First-principles data

Si, migration of the Ga(Si)–V(Si) pair, path: the lowest for long-range travel, charge -1 | DFT (r2SCAN) (remark: it may have changed its form; this method missed its lab check) | Em at -2% biaxial (001) in-plane strain, most favourable orientation 1.021 eV